Simulation summary

Task: estimate the r2SCAN with HSE06 band edges result for V_{Ag} in silver tetrafluoroaurate (space group I4/mcm) (remark: further charges may be stable).
Answer: transition level ε(0/−) measured from the VBM 0.68 eV and transition level ε(0/−) measured down from the CBM 1.98 eV

Q: What does r2SCAN with HSE06 band edges give for V_{Hg} in HgGa₄P₄Se (space group R3m) (remark: further charges may be stable)?
A: The transition level ε(0/−) measured from the VBM is 0.08 eV, the transition level ε(0/−) measured down from the CBM is 1.55 eV, the transition level ε(−/2−) measured from the VBM is 0.21 eV and the transition level ε(−/2−) measured down from the CBM is 1.42 eV.

Task: estimate the HSE result for Hᵢ in aluminum telluride (Al₂Te₅) (space group C2/m).
Answer: transition level ε(+/−) measured from the VBM 0.53 eV and transition level ε(+/−) measured down from the CBM 0.90 eV

Q: What does HSE give for C_{Zr} in ferroelectric orthorhombic zirconium(IV) oxide (remark: further charges may be stable)?
A: The transition level ε(4+/2+) measured from the VBM is 0.79 eV, the transition level ε(4+/2+) measured down from the CBM is 4.71 eV, the transition level ε(2+/0) measured from the VBM is 0.97 eV, the transition level ε(2+/0) measured down from the CBM is 4.54 eV, the transition level ε(0/2−) measured from the VBM is 4.25 eV and the transition level ε(0/2−) measured down from the CBM is 1.25 eV.